Simulation summary

| Compound | Space group | System | Method | Remark | Result |
|---|---|---|---|---|---|
| a-InGaZnO (In:Ga:Zn = 3:1:2) | - | In atom (bonded to 5 O at 2.06 to 2.24 Å), melt-quench model no. 3, without defects | r2SCAN | such values missed their lab check, which had only other elements; a learned potential made the glass | quadrupole coupling C_Q of ¹¹⁵In 269 MHz; field-gradient asymmetry η 0.76 |
| the gas-phase dissociation Ir(O2CH)2 → Ir(O2CH) + O2CH | - | - | r2SCAN-D4//ωB97X-D3(BJ) | not checked against measurements; a ground state's spin is unsure | bond dissociation energy at 0 K 4.92 eV |
| clean Ru(0001) surface versus an a-SiO2 surface with 4.1 OH groups per nm² | - | initial uptake of (2,4-dimethylpentadienyl)(ethylcyclopentadienyl)ruthenium after the inhibitor aniline (100 Pa; a full layer wherever it stays), precursor partial pressure 10 Pa | transition-state theory on optB88-vdW//r2SCAN+rVV10 (no better than guessing on published processes) | r2SCAN+rVV10 missed its lab check on sticking probabilities; first steps on ideal surfaces, not a film's selectivity; one patch of a glass that a learned potential made; the slab has a lower form; this approach missed its lab check on selectivity; uptake on Ru(0001) may be too high; uptake on SiO2 is rough | log10 of the uptake rate on Ru(0001) over that on SiO2 (250 °C) 4.3; log10 of the uptake rate on Ru(0001) over that on SiO2 (350 °C) 3.2 |
| free-standing α-Al2O3(0001) slab (corundum, R-3c) with 8 cation layers | - | indices based on a 4.8 × 4.8 × 13.0 Å unit cell, Cl substituted for 1 O per 20 Å² on each face, 2 Cl per O removed | r2SCAN on r2SCAN+rVV10 geometries | not checked against measurements | surface energy (mean of both faces, relative to the crystal and free HCl and H2O at 0 K) 1.61 J/m²; energy relative to the bulk α (corundum, R-3c) phase and free HCl and H2O at 0 K 245.9 meV per cation; energy change from the bare film (per O replaced by 2 Cl, taking up HCl and giving off H2O, negative if favorable) -0.371 eV; magnitude of the difference between its faces' vacuum levels 0.00 eV |
| a-InZnO (In:Zn = 1:3) | - | O atom (bonded to 2 In and 1 Zn at 1.95 to 2.25 Å), melt-quench model no. 1, without defects | r2SCAN | such values missed their lab check; a learned potential made the glass | quadrupole coupling C_Q of ¹⁷O -4.70 MHz; field-gradient asymmetry η 0.84 |
| aqueous complex formation ([Zn(C2H8N2)(H2O)4]^2+ + C2H8N2 = [Zn(C2H8N2)2(H2O)2]^2+ + 2 H2O) | - | ligand, in any protonation state: ethylenediamine | ωB97M-V/SMD//B3LYP-D4 with no outer waters | this method missed its lab check; the method's mean absolute error on like measurements is 8.1 log units | log10 of the binding constant at 25 °C 9.8; standard Gibbs energy of reaction at 25 °C -56.1 kJ/mol |
| single substitutional N impurity in the surface plane of Cu(111) | - | N does not stay on-site when relaxed | BEEF-vdW on rescaled rev-vdW-DF2 geometries | the same calculation in rev-vdW-DF2 missed its lab check on pure metals | substitution energy (N taken from gaseous NH3 minus 3/2 H2, Cu returned to solid Cu) 2.95 eV; segregation energy (from the like site 4.1 Å deep, negative if this site is favored) -0.61 eV |
| RuH2(PF3)2* → RuH(PF3)2* + H* on the Al-terminated RuAl(100) surface | - | - | harmonic transition-state theory on RPBE//rev-vdW-DF2 | - | log10 of the forward rate constant in s⁻¹ (200 °C) -0.4; log10 of the forward rate constant in s⁻¹ (300 °C) 2.0; log10 of the forward rate constant in s⁻¹ (400 °C) 3.8; log10 of the backward rate constant in s⁻¹ (300 °C, per site at unit coverages) 6.5 |
| OH⁻ attack on SiH(OH)2–OSiH3 (molecular model of HSQ) in water with cleavage of the Si–O bond | - | microsolvated by 3 extra waters, 1 mol/L etchant, associative route | LC-ωPBE-D3(BJ)/SMD//B3LYP-D4 | this method missed its lab check; the change with temperature is unreliable | log10 of the Eyring rate per bond in s⁻¹ (80 °C, 1 mol/L of etchant) 4.5 |
| gas-phase dissociative ionization e⁻ + GaCl2(NEt2) → GaCl2⁺ + NEt2 + 2 e⁻ | - | - | r2SCAN-D4//ωB97X-D3(BJ) | not checked against measurements | thermochemical threshold energy at 0 K 11.14 eV |
| wurtzite ZnO with uncompensated vacancies on 6.25% of the O sites | - | stress-free, Zn48O45 cell | r2SCAN+rVV10 | - | volume per cation site 22.68 Å³; c/a ratio 1.608; mean internal parameter u 0.3828 |
| Al | No. 225 | cleavage fracture along a (111) sheet of He_i defects, He areal density 3.63 nm⁻², i.e. 1 per 4 in-plane primitive cells, uncharged cell, interlayer spacing 2.30 Å at the cut | r2SCAN | not checked against measurements; the guests by themselves already part the crystal | change in the relaxed work of separation per He atom (its segregation energy from the crystal to the new surface, negative if it embrittles) -3.71 eV; relative change in the relaxed work of separation (from the pure crystal's) -114.1 %; relaxed work of separation (both faces together) -0.266 J/m² |